{"compound": "Si(100)-(2×1), with one OH and one H on each dimer, and every OH on the same side of the row", "system": "surface Si atom (bonded to H and 2 Si, and to O of the adsorbate; 1.0 Å below the adsorbate-free surface's top heavy atom) beside reacted RuO4 (split into O2Ru (on Si) and 2 × O (on Si)), coverage 0.85 per nm²", "method": "PBEsol ΔSCF on r2SCAN+rVV10 geometries", "remark": "its lab check passed, but had no case like this; other products may be lower", "binding energy E_b of the silicon 2p3/2 level with respect to the vacuum level of the surface without adsorbates (calibrated to one measured line) [eV]": 104.65, "Si 2p3/2 binding energy shift relative to the substrate peak [eV]": 0.94}
{"compound": "gaseous cyclo[C(CH(CH3)2)CH2CH2C(CH3)CHCH]", "system": "10 Pa in 100 Pa of N2", "method": "unimolecular rate theory on r2SCAN-D4//PBE0-D3(BJ)", "remark": "the same calculation in ωB97M-V missed its lab check on main-group rates; faster routes may be missing", "log10 of the upper-bound overall first-order rate of one-step unimolecular decomposition in s⁻¹ at 100 °C": -13.6, "log10 of the upper-bound overall first-order rate of one-step unimolecular decomposition in s⁻¹ at 200 °C": -6.6, "log10 of the upper-bound overall first-order rate of one-step unimolecular decomposition in s⁻¹ at 300 °C": -2.1, "log10 of the upper-bound overall first-order rate of one-step unimolecular decomposition in s⁻¹ at 400 °C": 1.1, "lower bound on the temperature at which the total one-step unimolecular decomposition rate reaches 0.01 s⁻¹ [°C]": 300}
{"compound": "H-covered Ge(001)-2×1", "system": "reaction H* + H* → H2(g) (recombinative desorption; both atoms leave one Ge atom) with both atoms from the first of two neighbouring top atoms that aren't dimerised (GeH-H and SnH-H), 2.56 nm² cell", "method": "r2SCAN+rVV10", "remark": "this method missed its lab check on barriers", "reaction barrier [eV]": 1.66, "reverse barrier from the adsorbed products [eV]": 0.76}
{"compound": "an isolated pair of neutral P and Te atoms", "system": "lowest electronic state found, relative to the separate atoms", "method": "scalar-relativistic ωB97M-V", "remark": "not checked against measurements", "interaction energy at a separation of 0.25 Å [eV]": 8248.8, "interaction energy at a separation of 0.3 Å [eV]": 5508.9, "interaction energy at a separation of 0.35 Å [eV]": 3792.5, "interaction energy at a separation of 0.4 Å [eV]": 2667.8, "interaction energy at a separation of 0.45 Å [eV]": 1931.8, "interaction energy at a separation of 0.5 Å [eV]": 1441.4}
{"compound": "polar orthorhombic (Pca21) ZrO2 with Gd on 6.25% of the cation sites, Ge on 3.12% of the cation sites and compensating vacancies on 1.56% of the O sites", "system": "stress-free, one quasi-random Zr29Gd2GeO63 cell, uniform polarization reversal with the polar and spacer layers swapping roles", "method": "DFT-r2SCAN", "remark": "the same calculation in r2SCAN+rVV10 missed its lab check; real films switch at far lower fields", "E_c,int from the path's maximum slope, forward direction [MV/cm]": 7.3, "intrinsic coercive field from max. dE/dP along the path, backward switching [MV/cm]": 4.7}
{"compound": "zinc-blende InP", "space_group": "F-43m", "system": "B_P defect, charge -2, no free-carrier scattering", "method": "r2SCAN + T-matrix and Boltzmann transport", "remark": "this method missed its lab check on dopants that give free carriers; the defect's scattering is probably a little low", "lattice thermal conductivity at room temperature for a defect concentration of 1 × 10¹⁷ cm⁻³ [W/mK]": 64.2, "κ_ph (T = 300 K, n_def = 1 × 10¹⁸ cm⁻³) [W/mK]": 63.6, "phonon contribution to the thermal conductivity at room temperature with 1 × 10¹⁹ defects per cm³ [W/mK]": 58.6, "phononic thermal conductivity at room temperature with 1 × 10²⁰ defects per cubic centimeter [W/mK]": 38.9, "lattice thermal conductivity at room temperature for a defect concentration of 1 × 10²¹ cm⁻³ [W/mK]": 19.9}
{"compound": "amorphous Ga2O3", "system": "O atom (bonded to 3 Ga; 2.42 Å from the defect) (the higher in shift of 2 such) at an O vacancy holding one H (charge -1; as H on metal; the missing O was bonded to 3 Ga; nearest metals Ga at 1.3 Å, Ga at 1.8 Å, Ga at 2.5 Å, Ga at 3.0 Å and Ga at 3.1 Å)", "method": "DFT-r2SCAN", "remark": "not checked against measurements; a learned potential made the glass; metals trap two of the electrons, and in HSE06 such forms are almost never as stable as charge +1; without the cell's charged background, about 0.2 eV higher per unit of positive charge; with the core hole its sign may differ", "initial-state O 1s core-level binding energy shift relative to the O average in the defect-free film [eV]": 0.47, "initial-state O 1s core-level shift (CLS) from the same atom's binding energy in the pristine structure [eV]": 0.51}
{"compound": "HfZrO4", "space_group": "Cmmm", "system": "In on Hf's site, in the growth that favours it most, with chemical potentials relative to the elements of -2.98 eV for In and -9.21 eV for Hf", "method": "r2SCAN with HSE06 band edges", "remark": "the host itself is unstable; the chemical potentials are unsure; the defect may not keep this charge in a larger cell; not checked against measurements", "formation energy (charge -2, Fermi level at VBM) [eV]": 7.99, "formation energy (charge -3, Fermi level at VBM) [eV]": 13.70}
{"compound": "amorphous In₂O₃ (a-In₂O₃)", "system": "O atom (neighbours In at 2.10 Å (which has 5 O), In at 2.21 Å (6 O), In at 2.21 Å (6 O); 2.48 Å from the defect) at an O vacancy (charge +2; the missing O was bonded to 3 In; nearest metals In at 2.5 Å, In at 2.7 Å, In at 2.8 Å, In at 2.9 Å and In at 3.6 Å), 1 eV broadening, energy scale calibrated to ZnO's measured peak", "method": "LAK with a full core hole on r2SCAN geometries", "remark": "such values missed their lab check; a learned potential made the glass", "O K-edge onset energy (σ = 0.25 Mb) [eV]": 530.49, "O K-edge XAS intensity-weighted average energy (IWAE, 528–548 eV) [eV]": 538.06, "X-ray absorption peak energy E_p (O K edge, 1st of 3 peaks) [eV]": 533.2, "hν at the 2nd of 3 O K-edge absorption maxima [eV]": 538.4, "O K-edge XANES peak position (peak 3 of 3) [eV]": 541.8}
{"compound": "bare Pt(111)", "system": "reaction MoCp2H2 → MoH2(C5H5)* + C5H5* (MoCp2H2 = bis(cyclopentadienyl)dihydridomolybdenum), 1.07 nm² cell, gas at 10 Pa", "method": "transition-state theory on r2SCAN+rVV10", "remark": "this method missed its lab check on sticking probabilities; a higher saddle may lie on the way; its electronic state is in doubt; the adsorbed molecule has a nearly broken bond; the path was followed in a higher electronic state", "Arrhenius activation energy for reaction from the adsorbed state (250 °C) [eV]": 0.41, "log₁₀ of the Arrhenius prefactor for the surface reaction starting from the adsorbed state, in s⁻¹, at 250 °C": 13.7, "log10(k/s⁻¹) from the adsorbed state at 250 °C": 9.7}
{"compound": "first intermediate in the aqueous cleavage of the Si-O bond of Si(CH3)(OH)2-OSiH3 (a cluster model of a low-k organosilicate) by HF with HCl", "system": "3 further explicit waters, etchant at 1 mol/L, its parts already together, associative path; at this point: adduct", "method": "B3LYP-D4/C-PCM", "Si–O_LG distance (LG: leaving group) [Å]": 1.658, "internuclear separation R(Si–F) of the new bond [Å]": 1.712, "angle between the newly formed bond and the leaving-group bond [degrees]": 93}
{"compound": "a-InGaZnO (In:Ga:Zn = 4:2:3)", "system": "O atom (bonded to 1 In and 2 Ga; 3.24 Å from the defect) at interstitial H (charge +1; as a hydroxyl; nearest metals Zn at 2.4 Å, In at 2.5 Å, Zn at 2.6 Å, In at 2.7 Å and Ga at 3.0 Å)", "method": "LAK on r2SCAN geometries", "remark": "such values missed their lab check; a learned potential made the glass", "¹⁷O quadrupole coupling C_Q (eQV_zz/h) [MHz]": 4.72}
{"compound": "reaction Ir(CH2CHCHCH2)Cp(g) + 5/4 NH3(g) → Ir(s) + 3/4 CpH(g) + CH2CHCHCH2(g) + 5/4 HCN(g) + 3/2 H2(g)", "method": "optB88-vdW//rev-vdW-DF2", "remark": "this method missed its lab check, putting depositions too far uphill", "ΔE_elec of reaction [eV]": 1.65, "reaction free energy at 200 °C with each gas at 1 bar [eV]": -0.45, "reaction free energy at 300 °C with each gas at 1 bar [eV]": -0.80, "reaction free energy at 400 °C with each gas at 1 bar [eV]": -1.16}
{"compound": "Al(hfac) adsorbed on Rh(211)", "system": "hfac: hexafluoroacetylacetonate", "method": "rev-vdW-DF2", "adsorbate net charge from Bader charge analysis [e]": 0.51, "adsorption-induced work function shift Δφ for a surface area of 1.78 nm² per adsorbate [eV]": 0.27, "highest harmonic wavenumber of the adsorbate [cm^-1]": 3096}
{"compound": "solid Cu(C7H11N2)(C5H12Si) (C7H11N2 has SMILES CC([NH-])=CC1=NCCC1, C5H12Si has SMILES C=C[Si](C)(C)C)", "system": "molecular crystal, space group P21/c, 4 formula units per primitive cell", "method": "rev-vdW-DF2", "remark": "this method missed its lab check on differences between like compounds; this functional's sublimation energies depend on the pseudopotentials", "electronic energy change on sublimation (no vibrational terms) [kJ mol⁻¹]": 114.5, "enthalpy of sublimation at 298 K [kJ mol⁻¹]": 109.7, "negative of the intermolecular contribution to the lattice energy (−U_inter) [kJ mol⁻¹]": 119.8, "molecular relaxation energy (gas-phase minimum minus isolated molecule at its crystal geometry) [kJ mol⁻¹]": -5.3}
{"compound": "Cl interstitial in amorphous In-Ga-Zn-O (In:Ga:Zn = 1:2:1)", "system": "at a site where it rests at charge -1 as a chloride ion, with Cl bonded to Ga at 2.28 Å, In at 2.57 Å, Fermi level at the conduction band minimum, against ½Cl2", "method": "HISS", "remark": "a learned potential made the glass; not checked against measurements; one site in one model; includes a lasting rearrangement of the glass", "E^f (q = -1) [eV]": -2.46}